{"compound": "HfNi₁₄Ga", "space_group": "P4/mmm, #123", "method": "r2SCAN meta-GGA", "plasma frequency [eV]": 3.25, "rms Fermi velocity [×10⁵ m/s]": 2.06, "resistivity times mean free path [×10⁻¹⁶ Ω m²]": 13.6, "lowest plasma frequency [eV]": 2.78, "highest plasma frequency [eV]": 3.46, "resistivity times mean free path along best axis [×10⁻¹⁶ Ω m²]": 12.7}
{"compound": "Ba₂Hg₃Pd₇O₁₄", "space_group": "C2/m, #12", "method": "r2SCAN meta-GGA", "states at Fermi level with spin-orbit coupling [per eV per atom]": 0.12}
{"compound": "C₃₄H₂₀N₂O₈", "space_group": "P1̄, #2", "method": "r²SCAN+rVV10", "volume [Å³ per atom]": 9.8}
{"compound": "YCu2ZnGa", "space_group": "Imm2", "method": "r2SCAN meta-GGA", "elastic constant (C11) [GPa]": 129, "elastic constant (C12) [GPa]": 84.4, "elastic constant (C13) [GPa]": 80.0, "elastic constant (C22) [GPa]": 102, "elastic constant (C23) [GPa]": 108, "elastic constant (C33) [GPa]": 121}
{"compound": "Ba₃Pt₂Zn₂As₄", "space_group": "P3̄m1, #164", "method": "r²SCAN+rVV10", "field gradient Vzz (Zn) [×10²¹ V/m²]": -0.05, "field gradient's asymmetry (Zn)": 0.00, "quadrupole coupling size (Zn) [MHz]": 0.138, "highest NQR line (Zn) [MHz]": 0.041}
{"compound": "Ba₂Pt₄Ga₃Al", "space_group": "P4̄m2, #115", "method": "r2SCAN meta-GGA", "mean Bader basin volume (Ba) [Å³]": 23.9, "mean Bader basin volume (Pt) [Å³]": 27.0, "mean Bader basin volume (Ga) [Å³]": 15.1, "mean Bader basin volume (Al) [Å³]": 8.9}
{"compound": "GaGe₃Cl₇", "space_group": "C2/m, #12", "method": "r²SCAN+rVV10 shifted to the HSE06 gap", "onset of direct absorption at 1 per μm [eV]": 3.24, "calculated onset above band gap [eV]": 0.23, "onset of direct absorption at 10 per μm [eV]": 3.39, "direct absorption at 589 nm [per μm]": 0.00, "efficiency of an ideal solar cell 0.5 μm thick by direct absorption [%]": 2.4}
{"compound": "Hf2Pd2Cu2InGa", "space_group": "P-4m2", "method": "r2SCAN meta-GGA", "interband ε2 (3 eV)": 9.8, "interband ε2 (5 eV)": 13}
{"compound": "CeAg2Si2", "space_group": "I4/mmm", "method": "r2SCAN meta-GGA", "largest spin moment within a sphere [μB]": 0.92, "experiment": "ordered moment = 0.93 μB (for Ce)"}
{"compound": "ErTmW2N6", "space_group": "C2/c", "method": "r2SCAN meta-GGA", "remark": "4f levels left out", "energy above hull [meV/atom]": 0.0, "density [g/cm³]": 8.84, "formation energy with spin-orbit coupling [eV/atom]": -1.221}
{"compound": "Ba₂HOBr", "space_group": "Cmme, #67", "method": "r²SCAN+rVV10 shifted to the HSE06 gap", "refractive index at 589 nm (along a)": 1.93, "refractive index at 589 nm (along b)": 1.89, "refractive index at 589 nm (along c)": 1.91}
{"compound": "Rb3KOs2O8", "space_group": "P-3m1", "method": "HSE06 hybrid DFT", "sizes of the largest moments within atomic spheres (Os) [μB]": 0.70, "sizes of the largest moments within atomic spheres (O) [μB]": 0.17}
{"compound": "V₂CrGa", "space_group": "P4₂/mmc, #131", "method": "r2SCAN meta-GGA", "net moment [μB per atom]": 0.00}
{"compound": "CaNiPd", "space_group": "Imma, #74", "method": "r2SCAN meta-GGA", "electrons per atom (filled shells, Ni 3d)": 9.0, "band centre from the Fermi level (filled shells, Ni 3d) [eV]": -1.40, "electrons per atom (filled shells, Pd 4d)": 9.5, "band centre from the Fermi level (filled shells, Pd 4d) [eV]": -3.28}
{"compound": "KBrO3", "space_group": "R3m", "method": "r2SCAN meta-GGA", "distance to the next valence band [eV]": 0.28}
{"compound": "Na₃DyCl₆", "space_group": "P2₁/c, #14", "method": "r²SCAN+rVV10 shifted to the HSE06 gap", "refractive index at long wavelengths": 1.67, "electronic permittivity": 2.80, "refractive index at 589 nm": 1.70, "birefringence at long wavelengths": 0.007, "birefringence at 589 nm": 0.008, "Abbe number": 44}